{"compound": "SrCaAuAg", "system": "(110) film, about 8 Å thick, with Cu for the outermost Ag", "method": "MS-PBEl", "DOS within ~0.2 eV of E_F [states/eV per atom]": 0.642}
{"compound": "trigonal Al3 Cu1 Y2", "space_group": "P3m1", "system": "(11-20) surface plane, 8.9 Å thick", "method": "BEEF-vdW", "calculated energy gap [eV]": 0.00}
{"compound": "ScZr2In3", "space_group": "Cmmm", "method": "DFT (r2SCAN)", "volume per atom [Å³/atom]": 22.0}
{"compound": "monoclinic C1 Ge4", "space_group": "C2/m", "system": "(110) surface plane, 14.4 Å thick", "method": "DFT-PBEsol", "electron affinity (EA) [eV]": 4.36}